Crystal, Symmetry, Case, Theory, Remark, Result
cubic aluminium arsenide (AlAs), F-43m, "tensile axis ∥ [211], all other σij = 0", RPBE, -, true stress at 15% elongation 12.0 GPa; true stress at 17.5% elongation 12.7 GPa; true stress at 18.8% elongation 12.7 GPa; true stress at 20% elongation 12.7 GPa; true stress at 21.2% elongation 12.3 GPa; true stress at 22.5% elongation 11.7 GPa
elemental ruthenium (Ru), P6₃/mmc, "ordered Co-for-Ru substitution (1 per 16 Ru sites), P-6m2 Ru₁₅Co cell, zero net charge, [0001] tensile loading, transverse and shear stresses relaxed", r²SCAN, -, true stress at 1% elongation 5.44 GPa; true stress at 2.5% elongation 13.1 GPa; true stress at 5% elongation 24.4 GPa; true stress at 7.5% elongation 33.2 GPa; true stress at 8.8% elongation 35.6 GPa; true stress at 9.3% elongation 35.9 GPa
cubic niobium(III) nitride (NbN), Fm-3m, "relaxed [111] tensile loading at a fixed hydrostatic pressure of 8 GPa, with the pressurized crystal as the stress and strain reference", RPBE, "in r2SCAN the structure is unstable, or nearly so, even before it's strained", true stress at 1% elongation 1.80 GPa; true stress at 2.5% elongation 4.73 GPa; true stress at 5% elongation 10.1 GPa; true stress at 7.5% elongation 14.6 GPa; true stress at 10% elongation 18.2 GPa; true stress at 12.5% elongation 20.3 GPa
Cu, Fm-3m, "ordered alloy with Ir on 1 of 16 Cu sites, neutral Cu15Ir cell of symmetry Im-3m, in tension along [110], other stresses relaxed", GGA-PBEsol, -, true stress at 1% elongation 1.54 GPa; true stress at 2.5% elongation 3.43 GPa; true stress at 5% elongation 5.32 GPa; true stress at 6.2% elongation 5.78 GPa; true stress at 7.5% elongation 5.89 GPa; true stress at 8.1% elongation 5.86 GPa
cubic gallium(III) antimonide (GaSb), F-43m, "relaxed [100] tensile loading at a fixed hydrostatic pressure of 4 GPa, with the pressurized crystal as the stress and strain reference", r²SCAN, -, true stress at 27.5% elongation 15.7 GPa; true stress at 28.7% elongation 15.4 GPa; true stress at 30% elongation 14.7 GPa
BaTiO3, P4mm, "tetragonal perovskite structure, in tension along [101], other stresses relaxed", RPBE, "in r2SCAN the structure is unstable, or nearly so, even before it's strained", true stress at 1% elongation 0.15 GPa
Ag3Sn, Pmmn, "D0a structure, axes b < c < a, in tension along [100], other stresses relaxed", RPBE, -, true stress at 9.4% elongation 2.12 GPa; true stress at 10% elongation 2.11 GPa; true stress at 10.3% elongation 2.09 GPa; true stress at 10.6% elongation 2.04 GPa; true stress at 11.2% elongation 1.86 GPa; true stress at 12.5% elongation 1.44 GPa
cubic zirconium(III) nitride (ZrN), Fm-3m, "relaxed [111] tensile loading at a fixed hydrostatic pressure of 8 GPa, with the pressurized crystal as the stress and strain reference", GGA-PBEsol, past the first instability in r2SCAN, true stress at 22.5% elongation 72.8 GPa; true stress at 25% elongation 79.2 GPa; true stress at 27.5% elongation 84.9 GPa; true stress at 30% elongation 90.0 GPa; true stress at 32.5% elongation 94.6 GPa; true stress at 35% elongation 98.4 GPa
cubic magnesium aluminium oxide (MgAl₂O₄), Fd-3m, "spinel lattice, stretched along [110], with transverse and shear stresses relaxed", RPBE, -, true stress at 1% elongation 2.45 GPa; true stress at 2.5% elongation 5.88 GPa; true stress at 5% elongation 10.9 GPa; true stress at 7.5% elongation 15.2 GPa; true stress at 10% elongation 18.5 GPa; true stress at 12.5% elongation 20.6 GPa
cubic yttrium sesquioxide (Y₂O₃), Ia-3, "bixbyite (Ia-3), pulled along [100], other stress components allowed to relax", GGA-PBEsol, -, true stress at 1% elongation 1.47 GPa; true stress at 2.5% elongation 3.81 GPa; true stress at 5% elongation 8.02 GPa; true stress at 7.5% elongation 12.5 GPa; true stress at 10% elongation 17.3 GPa; true stress at 12.5% elongation 22.2 GPa
wolfram (W), Im-3m, "ordered Sn-for-W substitution (1 per 16 W sites), neutral W₁₅Sn supercell, space group Pm-3m, uniaxial tension along [100], transverse stresses relaxed", RPBE, -, true stress at 15% elongation 20.7 GPa; true stress at 17.5% elongation 20.4 GPa; true stress at 20% elongation 17.1 GPa
hexagonal tantalum disilicide (TaSi₂), P6₂22, "C40 structure, uniaxial tension along [10-10], all other stress components relaxed", GGA-PBEsol, -, true stress at 1% elongation 3.37 GPa; true stress at 2.5% elongation 7.91 GPa; true stress at 5% elongation 14.1 GPa; true stress at 7.5% elongation 19.0 GPa; true stress at 10% elongation 22.4 GPa; true stress at 12.5% elongation 24.7 GPa
hexagonal dipalladium silicide (Pd₂Si), P-62m, "Fe₂P structure, under uniaxial tensile stress along [0001]", GGA-PBEsol, past the first instability in r2SCAN, true stress at 12.5% elongation 10.6 GPa; true stress at 15% elongation 13.0 GPa; true stress at 17.5% elongation 15.4 GPa; true stress at 20% elongation 17.7 GPa; true stress at 22.5% elongation 19.8 GPa; true stress at 25% elongation 21.5 GPa
cubic ruthenium monoaluminide (RuAl), Pm-3m, "tensile axis ∥ [210], all other σij = 0", RPBE, past the first instability in r2SCAN, true stress at 17.5% elongation 25.7 GPa; true stress at 18.1% elongation 25.8 GPa; true stress at 18.8% elongation 25.7 GPa; true stress at 19.1% elongation 25.2 GPa; true stress at 19.4% elongation 24.8 GPa; true stress at 20% elongation 21.7 GPa
Mo, Im-3m, "ordered alloy with Au on 1 of 16 Mo sites, neutral Mo15Au cell of symmetry Pm-3m, in tension along [100], other stresses relaxed", GGA-PBEsol, -, true stress at 11.2% elongation 20.3 GPa; true stress at 12.5% elongation 19.9 GPa; true stress at 15% elongation 18.5 GPa
titanium(III) nitride (TiN), Fm-3m, "ordered Mn-for-Ti substitution (1 per 8 Ti sites), neutral Ti7MnN8 cell of symmetry Fm-3m, in tension along [100], other stresses relaxed", r²SCAN, -, true stress at 1% elongation 4.59 GPa; true stress at 2.5% elongation 10.5 GPa; true stress at 5% elongation 18.4 GPa; true stress at 7.5% elongation 24.0 GPa; true stress at 10% elongation 27.8 GPa; true stress at 12.5% elongation 29.9 GPa
cubic scandium trialuminide (Al₃Sc), Pm-3m, "L12 phase, under P = −2 GPa, tensile loading along [100], remaining stress components relaxed, stress and strain referred to the hydrostatic state", RPBE, past the first instability in r2SCAN, true stress at 27.5% elongation 14.3 GPa; true stress at 30% elongation 14.3 GPa; true stress at 32.5% elongation 14.1 GPa; true stress at 35% elongation 13.8 GPa
cubic platinum dialuminide (PtAl₂), Fm-3m, "cubic fluorite phase, [221] tensile loading, zero lateral and shear stresses", RPBE, -, true stress at 1% elongation 1.16 GPa; true stress at 2.5% elongation 2.81 GPa; true stress at 5% elongation 5.68 GPa; true stress at 7.5% elongation 8.20 GPa; true stress at 10% elongation 9.96 GPa
cubic indium monoarsenide (InAs), F-43m, "relaxed [100] tensile loading at a fixed hydrostatic pressure of 4 GPa, with the pressurized crystal as the stress and strain reference", GGA-PBEsol, -, true stress at 15% elongation 9.14 GPa; true stress at 17.5% elongation 10.7 GPa; true stress at 20% elongation 12.0 GPa
cubic cobalt monoaluminide (CoAl), Pm-3m, "tensile axis ∥ [100], all other σij = 0", RPBE, past the first instability in r2SCAN, true stress at 27.5% elongation 20.3 GPa; true stress at 30% elongation 22.3 GPa; true stress at 32.5% elongation 24.6 GPa; true stress at 35% elongation 26.9 GPa; true stress at 37.5% elongation 29.2 GPa; true stress at 40% elongation 31.4 GPa
cubic trimolybdenum silicide (Mo₃Si), Pm-3n, "Cr₃Si structure, under uniaxial tensile stress along [111]", GGA-PBEsol, -, true stress at 1% elongation 2.99 GPa; true stress at 2.5% elongation 7.22 GPa; true stress at 5% elongation 13.7 GPa; true stress at 7.5% elongation 19.3 GPa; true stress at 10% elongation 23.9 GPa; true stress at 12.5% elongation 27.5 GPa
hexagonal tungsten monocarbide (WC), P-6m2, "WC prototype, tensile loading in the [2-1-10] direction at a fixed negative pressure of magnitude 2 GPa, other stresses relaxed, stress and strain referenced to the hydrostatic state", RPBE, -, true stress at 1% elongation 5.62 GPa; true stress at 2.5% elongation 13.4 GPa; true stress at 5% elongation 24.6 GPa; true stress at 7.5% elongation 34.1 GPa; true stress at 10% elongation 42.1 GPa; true stress at 12.5% elongation 48.3 GPa
cubic barium zirconium oxide (BaZrO₃), Pm-3m, "cubic perovskite, [111] uniaxial-stress tensile loading, transverse and shear stresses relaxed", r²SCAN, past the first instability in r2SCAN, true stress at 52.5% elongation 55.7 GPa; true stress at 55% elongation 55.4 GPa; true stress at 57.5% elongation 54.5 GPa
tetragonal ruthenia (RuO₂), P4₂/mnm, "rutile-type, [100] uniaxial tension, all other stress components relaxed", GGA-PBEsol, -, true stress at 1% elongation 0.84 GPa; true stress at 2.5% elongation 2.33 GPa; true stress at 5% elongation 5.39 GPa; true stress at 7.5% elongation 9.36 GPa; true stress at 10% elongation 14.2 GPa; true stress at 12.5% elongation 19.6 GPa
cubic zinc monoselenide (ZnSe), F-43m, "tensile axis ∥ [110], all other σij = 0", r²SCAN, -, true stress at 15% elongation 8.31 GPa; true stress at 17.5% elongation 8.95 GPa; true stress at 20% elongation 9.35 GPa; true stress at 22.5% elongation 9.61 GPa; true stress at 25% elongation 9.76 GPa; true stress at 27.5% elongation 9.80 GPa
cubic iron monoaluminide (FeAl), Pm-3m, "tensile axis ∥ [100], all other σij = 0", r²SCAN, "a lower, probably false magnetic state was set aside; run without spin, though a magnetic state lies lower at the highest stress; past the first instability in r2SCAN", true stress at 7.5% elongation 12.4 GPa; true stress at 10% elongation 15.6 GPa; true stress at 12.5% elongation 18.5 GPa; true stress at 15% elongation 21.0 GPa; true stress at 17.5% elongation 23.2 GPa; true stress at 20% elongation 22.3 GPa
ZrO2, P21/c, "baddeleyite structure, axes a < b < c, β = 99°, in tension along [010], other stresses relaxed", GGA-PBEsol, -, true stress at 11.2% elongation 25.2 GPa; true stress at 11.6% elongation 25.2 GPa; true stress at 11.9% elongation 25.0 GPa; true stress at 12.2% elongation 24.8 GPa